Relaxed structures from a DFT study of an O vacancy near the interface of SiO2 on Si(001) (model 3)

They can include metastable forms and reference structures, such as a clean host or a free molecule. Learned potentials proposed many of the starting structures, and made any amorphous part.

A periodic cell (H6O68Si133), relaxed in r2SCAN:
207
Lattice="10.8886 0 0 0 10.8886 0 0.5359 0.1607 30.0152" pbc="T T T"
O 8.319 2.688 0.246
O 2.806 8.179 0.151
Si 4.372 4.103 0.632
Si 1.655 7.086 0.611
Si 3.921 9.307 0.624
Si 1.265 1.28 0.712
Si 9.131 9.088 0.718
Si 7.236 1.56 0.778
Si 9.433 3.757 0.835
Si 7.441 7.363 0.757
Si 2.801 5.396 1.859
Si 5.564 8.189 1.939
Si 2.802 0.012 1.968
Si 8.306 5.5 1.961
Si 0.072 8.188 1.96
Si 5.649 2.756 2.051
Si 8.284 10.823 2.085
Si 10.919 2.598 2.188
Si 4.206 1.361 3.326
Si 1.472 4.066 3.33
Si 4.205 6.74 3.267
Si 1.434 9.541 3.348
Si 6.962 4.141 3.398
Si 9.696 6.768 3.373
Si 6.829 9.542 3.406
Si 9.613 1.234 3.518
Si 2.828 8.123 4.639
Si 2.834 2.708 4.696
Si 0.137 5.406 4.739
Si 5.529 5.434 4.729
Si 8.257 8.136 4.693
Si 8.267 2.701 4.756
Si 0.12 10.812 4.823
Si 5.51 10.898 4.763
Si 1.482 1.343 6.093
Si 6.894 1.353 6.117
Si 9.654 4.039 6.096
Si 4.183 4.051 6.093
Si 1.494 6.782 6.072
Si 6.896 6.791 6.08
Si 4.152 9.484 6.064
Si 9.607 9.457 6.121
Si 8.248 5.391 7.416
Si 5.53 8.149 7.445
Si 2.813 10.846 7.442
Si 5.532 2.688 7.471
Si 11.002 2.678 7.466
Si 2.831 5.421 7.457
Si 10.986 8.098 7.45
Si 8.257 10.852 7.467
Si 4.184 1.295 8.812
Si 9.628 1.32 8.833
Si 1.473 4.041 8.816
Si 6.904 4.045 8.819
Si 9.601 6.729 8.78
Si 4.195 6.778 8.832
Si 1.447 9.487 8.799
Si 6.881 9.498 8.834
Si 10.932 5.362 10.138
Si 8.238 8.079 10.142
Si 2.863 2.683 10.16
Si 8.242 2.671 10.194
Si 5.564 5.409 10.192
Si 2.812 8.148 10.174
Si 5.517 10.844 10.22
Si 10.988 10.83 10.179
Si 1.395 6.749 11.434
Si 1.515 1.31 11.492
Si 9.578 9.442 11.481
Si 6.857 1.345 11.586
Si 4.218 4.041 11.553
Si 9.597 4.025 11.563
Si 6.924 6.739 11.592
Si 4.179 9.462 11.606
Si 11.001 2.621 12.813
Si 2.745 5.4 12.761
Si 10.924 8.063 12.819
Si 8.169 10.736 12.838
Si 2.858 10.905 12.94
Si 5.573 2.755 13.036
Si 8.275 5.389 13.001
Si 5.529 8.044 12.971
Si 9.65 1.154 14.04
Si 1.453 4.017 14.138
Si 1.415 9.439 14.078
Si 4.045 6.679 14.224
Si 9.647 6.763 14.33
Si 6.85 9.439 14.342
Si 4.223 1.379 14.388
Si 7.042 4.017 14.502
Si 2.767 8.198 15.447
Si 10.949 10.704 15.427
Si 8.51 2.513 15.492
Si 3.069 3.067 15.581
Si 11.088 5.381 15.58
Si 8.263 8.101 15.701
Si 5.604 10.902 15.756
Si 4.151 5.107 16.028
O 1.129 0.848 16.131
Si 6.312 4.898 16.658
Si 10.165 3.596 16.753
Si 1.785 6.614 16.832
Si 4.066 9.505 16.872
Si 9.471 9.663 16.931
Si 7.397 1.097 16.981
O 2.455 2.718 17.107
Si 0.965 2.045 17.215
O 3.106 5.699 17.183
Si 7.126 6.975 17.453
O 8.431 10.814 17.487
H 3.168 10.347 17.718
H 9.666 3.96 18.092
O 1.228 7.184 18.244
O 10.104 8.922 18.249
O 7.066 2.026 18.298
Si 5.478 8.412 18.364
O 0.534 1.306 18.591
Si 6.688 3.589 18.616
Si 10.817 7.692 19.04
O 6.074 9.78 19.103
O 9.826 6.419 19.215
O 7.871 4.471 19.354
Si 8.242 6.075 19.379
O 4.834 7.508 19.575
O 5.465 3.494 19.684
Si 10.982 1.347 20.144
O 4.826 0.98 20.335
O 9.376 1.217 20.409
O 0.431 8.258 20.464
Si 5.7 10.521 20.505
O 0.585 2.767 20.703
Si 4.728 2.543 20.776
O 3.188 2.981 20.838
O 0.77 10.928 20.843
O 7.855 6.586 20.877
Si 4.603 7.832 21.149
O 7.076 10.946 21.22
O 1.656 5.09 21.349
O 4.866 9.424 21.379
Si 11.02 9.542 21.398
Si 8.638 0.248 21.495
Si 1.795 3.463 21.507
O 3.091 7.409 21.52
O 9.403 9.708 21.454
O 5.595 6.963 22.081
O 5.415 2.724 22.237
Si 2.378 6.186 22.296
Si 7.07 6.335 22.27
O 7.025 4.757 22.64
O 0.73 9.279 22.864
O 8.813 0.85 22.98
O 1.61 2.941 23.019
O 3.516 5.337 23.074
Si 6.234 3.54 23.367
O 1.375 6.784 23.403
O 7.761 7.126 23.495
H 2.024 3.376 23.771
Si 0.713 8.132 23.995
O 7.197 2.517 24.164
Si 8.1 1.193 24.381
O 10.113 7.752 24.421
O 5.271 4.172 24.513
Si 3.954 5.093 24.599
Si 8.647 7.284 24.831
O 7.201 10.812 24.888
O 2.727 4.256 25.266
O 4.194 6.505 25.335
O 1.494 8.681 25.276
O 9.289 1.506 25.433
O 8.705 5.844 25.589
O 5.506 8.805 25.697
O 8.051 8.441 25.799
Si 6.917 9.591 25.929
H 2.949 10.625 25.994
O 0.759 2.69 26.094
Si 4.629 7.633 26.415
Si 2.242 9.439 26.486
Si 10.159 2.225 26.579
Si 2.023 3.581 26.559
O 9.386 3.599 26.989
Si 8.977 5.17 27.036
O 3.327 8.353 27.058
O 3.114 2.637 27.279
O 5.283 4.174 27.4
O 6.906 10.233 27.418
O 5.49 6.846 27.549
O 1.607 4.772 27.559
O 1.157 9.913 27.597
O 5.348 1.464 27.74
O 10.176 6.023 27.744
O 10.361 1.127 27.766
O 7.622 5.286 27.899
Si 4.548 2.841 27.988
Si 6.038 5.432 28.122
Si 6.121 0.251 28.496
Si 11.027 10.745 28.544
Si 0.584 5.503 28.569
O 9.914 9.725 29.155
O 1.395 6.696 29.292
H 7.683 7.289 29.341
O 5.074 10.195 29.301
O 7.185 0.935 29.491
O 4.374 3.133 29.574
O 10.933 4.415 29.628
H 2.347 2.38 29.747
O 5.743 5.35 29.721
O 0.903 0.37 29.868

A periodic cell (H6O68Si133, charge +2), relaxed in r2SCAN:
207
Lattice="10.8886 0 0 0 10.8886 0 0.5359 0.1607 30.0152" pbc="T T T"
O 2.839 8.131 0.156
O 8.345 2.649 0.25
Si 1.682 7.048 0.621
Si 3.951 9.262 0.627
Si 1.294 1.213 0.701
Si 4.39 4.075 0.651
Si 9.148 9.041 0.749
Si 7.26 1.521 0.774
Si 9.467 3.708 0.841
Si 7.472 7.314 0.774
Si 2.83 5.364 1.88
Si 5.599 8.149 1.944
Si 8.353 5.456 1.966
Si 0.108 8.155 1.97
Si 2.843 10.86 1.967
Si 5.684 2.723 2.051
Si 8.31 10.789 2.095
Si 0.072 2.545 2.181
Si 4.249 1.321 3.323
Si 1.511 4.016 3.332
Si 4.251 6.704 3.276
Si 7.01 4.1 3.395
Si 9.744 6.726 3.376
Si 1.482 9.503 3.351
Si 6.866 9.498 3.412
Si 9.655 1.195 3.519
Si 2.881 8.091 4.641
Si 2.885 2.668 4.696
Si 0.189 5.367 4.739
Si 5.592 5.401 4.729
Si 8.31 8.098 4.691
Si 8.319 2.67 4.754
Si 0.173 10.778 4.821
Si 5.557 10.865 4.762
Si 1.538 1.302 6.096
Si 6.95 1.319 6.107
Si 4.246 4.015 6.078
Si 9.712 4.004 6.095
Si 1.555 6.743 6.066
Si 6.969 6.749 6.087
Si 4.209 9.448 6.065
Si 9.667 9.418 6.111
Si 2.902 5.384 7.442
Si 8.337 5.363 7.433
Si 0.168 8.069 7.439
Si 5.598 8.114 7.436
Si 2.876 10.809 7.446
Si 8.324 10.822 7.445
Si 0.172 2.646 7.461
Si 5.598 2.664 7.46
Si 4.25 1.276 8.798
Si 9.692 1.281 8.82
Si 1.549 4.004 8.797
Si 6.982 4.009 8.81
Si 4.263 6.741 8.818
Si 9.712 6.702 8.797
Si 1.515 9.444 8.803
Si 6.96 9.467 8.807
Si 8.334 8.072 10.119
Si 2.918 2.649 10.154
Si 8.317 2.632 10.186
Si 0.189 5.343 10.155
Si 5.643 5.38 10.169
Si 2.887 8.1 10.174
Si 5.598 10.823 10.177
Si 11.062 10.805 10.17
Si 1.579 1.273 11.505
Si 4.3 4.001 11.518
Si 9.711 3.995 11.51
Si 1.556 6.692 11.522
Si 7.011 6.731 11.537
Si 9.676 9.418 11.479
Si 6.928 1.288 11.569
Si 4.248 9.461 11.553
Si 11.091 2.622 12.818
Si 11.026 8.036 12.816
Si 8.265 10.72 12.833
Si 2.974 5.352 12.884
Si 8.379 5.362 12.892
Si 5.643 8.098 12.884
Si 2.924 10.843 12.934
Si 5.591 2.684 12.981
Si 9.682 1.205 14.037
Si 1.527 9.366 14.117
Si 1.576 3.989 14.177
Si 7.033 4.043 14.307
Si 4.333 6.733 14.309
Si 9.713 6.726 14.27
Si 6.935 9.422 14.325
Si 4.268 1.305 14.397
Si 10.967 10.656 15.36
Si 8.451 2.581 15.465
Si 0.296 5.406 15.531
Si 2.896 8.129 15.554
Si 2.983 2.821 15.707
Si 8.305 8.008 15.664
Si 5.986 5.601 15.799
Si 5.663 10.855 15.753
O 1.058 0.75 16.248
Si 4.074 4.678 16.468
Si 10.148 3.668 16.625
Si 9.496 9.59 16.807
Si 7.455 1.058 16.931
Si 1.81 6.576 16.926
Si 4.152 9.502 16.946
Si 0.772 2.017 17.208
O 2.313 2.578 17.244
O 3.061 5.564 17.37
Si 7.124 6.919 17.442
O 8.472 10.747 17.373
H 3.263 10.374 17.772
H 9.752 4.101 17.971
O 10.117 8.891 18.145
O 7.266 1.899 18.342
O 1.219 7.158 18.327
Si 5.555 8.433 18.457
O 10.95 1.393 18.551
Si 10.775 7.724 19.038
O 6.061 9.818 19.25
O 9.776 6.461 19.261
Si 8.272 5.855 19.386
O 8.269 4.19 19.479
Si 7.583 2.753 19.642
O 4.937 7.483 19.643
Si 10.76 1.61 20.118
O 6.176 2.934 20.39
O 11.167 8.452 20.432
O 8.955 1.705 20.465
O 0.663 2.92 20.536
O 4.555 0.86 20.577
O 3.402 3.185 20.726
Si 5.57 10.485 20.65
O 7.722 6.315 20.836
O 11.259 0.302 20.899
Si 4.775 2.393 21.091
Si 4.648 7.739 21.224
O 6.868 0.293 21.331
O 1.678 5.144 21.306
O 9.145 9.93 21.293
Si 1.929 3.538 21.387
Si 10.767 9.699 21.369
O 3.103 7.408 21.499
O 4.937 9.309 21.548
Si 8.416 0.436 21.602
O 5.575 6.809 22.153
Si 7.036 6.135 22.303
Si 2.326 6.247 22.304
O 5.112 2.577 22.661
O 6.931 4.557 22.686
O 1.75 2.852 22.827
O 0.425 9.427 22.839
O 8.728 0.998 23.05
O 3.393 5.385 23.153
O 1.24 6.936 23.258
O 7.846 6.944 23.431
H 2.112 3.225 23.641
Si 6.099 3.483 23.596
Si 0.61 8.253 23.954
O 7.075 2.484 24.403
Si 8.026 1.181 24.526
O 10.064 7.825 24.496
O 5.223 4.322 24.649
Si 3.826 5.128 24.683
Si 8.629 7.209 24.831
O 7.181 10.723 24.869
O 1.52 8.82 25.133
O 2.644 4.17 25.249
O 3.981 6.54 25.418
O 9.238 1.45 25.538
O 8.768 5.781 25.581
O 5.392 8.802 25.732
O 7.901 8.315 25.758
Si 6.839 9.524 25.939
H 2.921 10.705 26.037
O 0.704 2.631 26.155
Si 2.178 9.511 26.45
Si 4.5 7.653 26.479
Si 1.976 3.532 26.588
Si 10.107 2.204 26.682
O 9.331 3.58 27.05
Si 8.955 5.16 27.07
O 3.203 8.407 27.085
O 3.091 2.614 27.305
O 5.243 4.16 27.424
O 6.895 10.21 27.4
O 1.576 4.766 27.534
O 1.022 9.934 27.497
O 5.371 6.841 27.584
O 5.339 1.444 27.756
O 7.56 5.342 27.844
O 10.144 6.001 27.802
O 10.291 1.139 27.888
Si 4.528 2.817 28.016
Si 5.981 5.436 28.13
Si 6.123 0.226 28.501
Si 0.58 5.478 28.588
Si 10.987 10.719 28.571
O 9.9 9.68 29.184
O 1.41 6.657 29.309
O 5.092 10.153 29.3
H 7.72 7.246 29.355
O 7.203 0.901 29.483
O 4.372 3.105 29.603
O 10.965 4.359 29.63
H 2.354 2.31 29.721
O 5.744 5.331 29.734
O 0.952 0.277 29.864

A periodic cell (H6O68Si133, charge +1, net moment 1 μB), relaxed in r2SCAN:
207
Lattice="10.8886 0 0 0 10.8886 0 0.5359 0.1607 30.0152" pbc="T T T"
O 2.843 8.136 0.153
O 8.348 2.653 0.251
Si 4.397 4.078 0.649
Si 1.687 7.053 0.623
Si 3.955 9.266 0.63
Si 1.298 1.22 0.702
Si 7.263 1.523 0.777
Si 9.468 3.714 0.845
Si 7.478 7.32 0.778
Si 9.155 9.047 0.753
Si 2.837 5.368 1.88
Si 5.604 8.157 1.947
Si 8.357 5.462 1.973
Si 0.115 8.16 1.973
Si 2.846 10.865 1.97
Si 5.688 2.727 2.053
Si 8.316 10.795 2.098
Si 0.077 2.552 2.182
Si 4.253 1.327 3.328
Si 1.518 4.022 3.336
Si 4.257 6.71 3.278
Si 7.013 4.105 3.4
Si 9.749 6.732 3.382
Si 1.487 9.508 3.356
Si 6.872 9.506 3.417
Si 9.661 1.201 3.523
Si 2.888 8.096 4.648
Si 2.892 2.676 4.704
Si 0.196 5.373 4.746
Si 5.598 5.41 4.733
Si 8.316 8.105 4.698
Si 8.326 2.676 4.76
Si 0.179 10.786 4.825
Si 5.564 10.872 4.769
Si 1.544 1.309 6.103
Si 6.957 1.327 6.115
Si 4.253 4.027 6.086
Si 9.719 4.01 6.102
Si 1.562 6.75 6.075
Si 6.976 6.756 6.095
Si 9.673 9.427 6.119
Si 4.216 9.455 6.073
Si 8.346 5.371 7.441
Si 0.176 8.079 7.448
Si 5.605 8.12 7.445
Si 0.18 2.653 7.47
Si 5.609 2.679 7.467
Si 2.908 5.392 7.456
Si 2.884 10.817 7.454
Si 8.331 10.83 7.456
Si 4.256 1.295 8.799
Si 9.7 1.29 8.833
Si 1.554 4.01 8.812
Si 6.996 4.02 8.825
Si 4.272 6.749 8.831
Si 9.723 6.71 8.805
Si 1.524 9.453 8.815
Si 6.965 9.476 8.816
Si 8.342 8.076 10.126
Si 8.334 2.645 10.205
Si 2.926 2.657 10.169
Si 0.196 5.353 10.171
Si 5.653 5.387 10.184
Si 2.896 8.11 10.188
Si 0.184 10.816 10.184
Si 5.604 10.846 10.172
Si 1.586 1.285 11.527
Si 4.304 4.01 11.535
Si 9.727 4.006 11.542
Si 1.574 6.689 11.537
Si 9.688 9.422 11.485
Si 4.256 9.496 11.546
Si 6.93 1.303 11.575
Si 7.017 6.745 11.55
Si 11.036 8.032 12.82
Si 8.278 10.734 12.829
Si 0.243 2.654 12.858
Si 3.002 5.371 12.915
Si 8.372 5.363 12.918
Si 5.635 8.13 12.866
Si 5.595 2.687 12.996
Si 2.931 10.853 12.956
Si 9.691 1.224 14.033
Si 1.537 9.354 14.128
Si 1.647 3.99 14.241
Si 6.999 4.066 14.336
Si 9.73 6.72 14.282
Si 4.374 6.772 14.29
Si 6.946 9.429 14.308
Si 4.252 1.334 14.429
Si 10.949 10.638 15.344
Si 8.434 2.59 15.454
Si 0.324 5.405 15.546
Si 8.293 7.995 15.65
Si 2.907 8.102 15.56
Si 5.662 10.854 15.732
Si 3.061 2.873 15.821
Si 5.84 5.585 15.78
O 1.03 0.704 16.265
Si 10.141 3.665 16.606
Si 9.474 9.577 16.786
Si 7.445 1.053 16.909
Si 4.158 9.499 16.933
Si 4.228 4.486 16.961
Si 1.865 6.529 16.958
Si 0.737 1.99 17.189
O 2.267 2.531 17.287
Si 7.086 6.879 17.379
O 8.461 10.742 17.355
O 3.057 5.535 17.49
H 3.284 10.377 17.769
H 9.757 4.083 17.961
O 10.104 8.901 18.136
O 7.249 1.875 18.336
O 1.212 7.172 18.314
Si 5.57 8.419 18.426
O 10.886 1.39 18.535
Si 10.76 7.719 19.008
O 9.754 6.459 19.228
O 6.075 9.799 19.247
Si 8.244 5.858 19.335
O 8.25 4.187 19.459
Si 7.556 2.757 19.612
O 4.937 7.477 19.62
Si 10.73 1.597 20.099
O 6.165 2.926 20.388
O 11.14 8.432 20.421
O 8.937 1.694 20.464
O 0.641 2.901 20.531
O 4.55 0.848 20.562
Si 5.565 10.471 20.633
O 3.382 3.167 20.725
O 7.712 6.308 20.807
O 11.244 0.29 20.877
Si 4.762 2.381 21.073
Si 4.639 7.731 21.193
O 6.85 0.276 21.345
O 1.658 5.125 21.306
Si 10.752 9.688 21.345
O 9.13 9.922 21.296
Si 1.906 3.518 21.374
O 3.095 7.389 21.474
O 4.915 9.3 21.531
Si 8.402 0.431 21.59
O 5.566 6.807 22.135
Si 7.026 6.13 22.268
Si 2.318 6.235 22.284
O 5.097 2.57 22.648
O 6.918 4.554 22.668
O 1.729 2.842 22.824
O 0.426 9.422 22.816
O 8.722 0.991 23.042
O 3.387 5.38 23.141
O 1.243 6.931 23.25
O 7.835 6.931 23.411
H 2.103 3.221 23.628
Si 6.088 3.478 23.573
Si 0.603 8.251 23.929
O 7.067 2.485 24.387
Si 8.022 1.186 24.512
O 10.053 7.824 24.467
O 5.216 4.312 24.637
Si 3.826 5.128 24.667
Si 8.621 7.205 24.803
O 7.18 10.729 24.874
O 1.499 8.817 25.124
O 2.642 4.181 25.251
O 3.993 6.54 25.402
O 9.236 1.464 25.526
O 8.773 5.785 25.568
O 7.894 8.311 25.737
O 5.389 8.81 25.738
Si 6.84 9.525 25.935
H 2.913 10.696 26.019
O 0.707 2.636 26.155
Si 2.167 9.505 26.435
Si 4.497 7.652 26.47
Si 1.981 3.535 26.586
Si 10.106 2.208 26.672
O 9.333 3.586 27.044
Si 8.96 5.168 27.058
O 3.192 8.399 27.069
O 3.1 2.616 27.296
O 5.256 4.157 27.418
O 6.903 10.204 27.401
O 1.583 4.763 27.543
O 1.02 9.936 27.491
O 5.363 6.84 27.58
O 5.346 1.442 27.753
O 7.564 5.357 27.832
O 10.153 6.005 27.789
O 10.287 1.139 27.875
Si 4.537 2.818 28.011
Si 5.986 5.439 28.124
Si 6.13 0.225 28.5
Si 0.583 5.482 28.588
Si 10.988 10.723 28.566
O 9.905 9.685 29.185
O 1.412 6.662 29.309
O 5.096 10.155 29.298
H 7.728 7.252 29.359
O 7.208 0.904 29.482
O 4.379 3.109 29.596
O 10.959 4.367 29.628
H 2.363 2.316 29.724
O 5.753 5.331 29.727
O 0.956 0.292 29.852

A periodic cell (H6O68Si133, charge +1, net moment 1 μB), relaxed in r2SCAN:
207
Lattice="10.8886 0 0 0 10.8886 0 0.5359 0.1607 30.0152" pbc="T T T"
O 8.323 2.687 0.25
O 2.805 8.181 0.154
Si 4.372 4.103 0.613
Si 1.653 7.087 0.596
Si 3.922 9.31 0.611
Si 1.261 1.277 0.694
Si 7.436 7.359 0.743
Si 9.126 9.086 0.7
Si 7.236 1.559 0.763
Si 9.438 3.759 0.825
Si 2.802 5.396 1.856
Si 5.564 8.188 1.934
Si 2.8 0.015 1.962
Si 5.646 2.756 2.046
Si 8.303 5.501 1.958
Si 0.067 8.191 1.956
Si 8.285 10.82 2.082
Si 0.039 2.599 2.183
Si 4.205 1.361 3.317
Si 1.474 4.069 3.324
Si 4.202 6.742 3.256
Si 1.433 9.543 3.335
Si 6.958 4.141 3.386
Si 9.694 6.77 3.365
Si 6.828 9.541 3.398
Si 9.613 1.239 3.503
Si 2.826 8.125 4.641
Si 2.834 2.709 4.697
Si 0.136 5.408 4.739
Si 5.527 5.438 4.728
Si 8.257 8.137 4.696
Si 8.265 2.704 4.757
Si 0.119 10.813 4.821
Si 5.51 10.9 4.761
Si 1.481 1.343 6.087
Si 6.894 1.351 6.111
Si 9.655 4.041 6.091
Si 4.185 4.053 6.087
Si 1.494 6.782 6.068
Si 6.896 6.791 6.076
Si 4.153 9.486 6.059
Si 9.607 9.46 6.116
Si 8.248 5.392 7.42
Si 5.529 8.15 7.449
Si 2.814 10.846 7.446
Si 5.533 2.69 7.475
Si 11.001 2.679 7.47
Si 2.831 5.422 7.462
Si 10.988 8.1 7.455
Si 8.256 10.853 7.473
Si 4.186 1.297 8.811
Si 9.628 1.321 8.833
Si 1.474 4.041 8.815
Si 6.905 4.046 8.819
Si 9.601 6.731 8.779
Si 4.196 6.778 8.832
Si 1.45 9.488 8.799
Si 6.881 9.498 8.833
Si 10.933 5.364 10.145
Si 2.865 2.685 10.168
Si 8.243 2.672 10.203
Si 5.566 5.41 10.201
Si 2.813 8.148 10.184
Si 8.238 8.079 10.151
Si 5.518 10.846 10.226
Si 10.989 10.83 10.187
Si 1.398 6.749 11.437
Si 1.517 1.31 11.494
Si 9.58 9.441 11.484
Si 6.858 1.345 11.59
Si 4.222 4.04 11.557
Si 9.598 4.028 11.566
Si 6.925 6.738 11.598
Si 4.183 9.463 11.609
Si 11.003 2.621 12.823
Si 2.747 5.401 12.771
Si 10.925 8.062 12.829
Si 8.17 10.734 12.847
Si 2.86 10.907 12.948
Si 5.577 2.756 13.047
Si 8.278 5.389 13.013
Si 5.53 8.045 12.984
Si 9.65 1.154 14.044
Si 1.454 4.019 14.144
Si 1.419 9.439 14.08
Si 4.045 6.679 14.23
Si 9.65 6.762 14.341
Si 4.226 1.379 14.394
Si 6.854 9.439 14.352
Si 7.045 4.018 14.511
Si 10.951 10.705 15.436
Si 8.516 2.513 15.505
Si 2.767 8.2 15.457
Si 3.071 3.068 15.589
Si 11.092 5.379 15.593
Si 8.267 8.1 15.713
Si 5.606 10.903 15.766
Si 4.157 5.107 16.038
O 1.131 0.859 16.12
Si 6.318 4.896 16.672
Si 10.169 3.596 16.767
Si 1.788 6.614 16.846
Si 4.066 9.508 16.879
Si 9.476 9.662 16.945
Si 7.399 1.096 16.994
O 2.458 2.718 17.111
Si 0.969 2.041 17.224
O 3.111 5.7 17.187
Si 7.13 6.973 17.464
O 8.434 10.812 17.491
H 3.166 10.353 17.718
H 9.669 3.962 18.104
O 7.071 2.027 18.306
O 1.234 7.186 18.254
O 10.112 8.921 18.256
Si 5.479 8.414 18.371
O 0.535 1.287 18.586
Si 6.692 3.587 18.632
Si 10.823 7.693 19.054
O 6.072 9.784 19.1
O 9.831 6.419 19.218
O 7.879 4.471 19.358
Si 8.249 6.075 19.39
O 4.83 7.507 19.572
O 5.468 3.494 19.692
Si 10.984 1.342 20.144
O 4.83 0.981 20.334
O 9.378 1.21 20.404
O 0.435 8.26 20.475
Si 5.701 10.521 20.509
O 0.587 2.769 20.681
Si 4.725 2.542 20.783
O 3.187 2.981 20.835
O 0.777 10.929 20.849
O 7.857 6.589 20.883
Si 4.598 7.831 21.149
O 7.081 10.94 21.219
O 1.654 5.092 21.339
O 4.867 9.421 21.377
Si 11.027 9.545 21.411
Si 8.641 0.247 21.497
Si 1.79 3.465 21.497
O 3.086 7.41 21.515
O 9.41 9.709 21.466
O 5.588 6.956 22.074
O 5.412 2.72 22.243
Si 2.374 6.185 22.29
Si 7.063 6.332 22.272
O 7.024 4.753 22.635
O 0.741 9.281 22.875
O 8.812 0.861 22.978
O 1.595 2.941 23.008
O 3.513 5.335 23.066
Si 6.232 3.54 23.369
O 1.373 6.779 23.401
O 7.742 7.125 23.501
H 2.021 3.369 23.757
Si 0.709 8.124 23.995
O 7.193 2.519 24.173
Si 8.098 1.195 24.379
O 10.104 7.746 24.403
O 5.272 4.18 24.513
Si 3.951 5.096 24.591
Si 8.642 7.281 24.826
O 7.202 10.81 24.883
O 2.726 4.255 25.26
O 4.184 6.507 25.332
O 1.476 8.658 25.293
O 9.284 1.503 25.437
O 8.703 5.841 25.586
O 5.507 8.805 25.689
O 8.053 8.438 25.801
Si 6.92 9.588 25.919
H 2.934 10.622 25.97
O 0.755 2.689 26.089
Si 4.627 7.635 26.406
Si 2.02 3.581 26.547
Si 2.239 9.435 26.479
Si 10.157 2.226 26.575
O 9.388 3.599 26.995
Si 8.974 5.169 27.031
O 3.332 8.361 27.059
O 3.108 2.636 27.276
O 5.28 4.174 27.397
O 6.907 10.23 27.412
O 5.488 6.848 27.544
O 1.606 4.77 27.553
O 1.167 9.916 27.605
O 5.347 1.465 27.736
O 10.169 6.025 27.745
O 10.362 1.132 27.77
O 7.621 5.285 27.901
Si 4.543 2.841 27.977
Si 6.036 5.435 28.11
Si 6.122 0.251 28.481
Si 11.026 10.746 28.535
Si 0.583 5.504 28.555
O 9.91 9.723 29.145
O 1.395 6.699 29.283
H 7.674 7.282 29.33
O 5.076 10.199 29.297
O 7.185 0.933 29.484
O 4.369 3.13 29.568
O 10.94 4.423 29.63
H 2.34 2.372 29.722
O 5.74 5.353 29.714
O 0.886 0.363 29.879
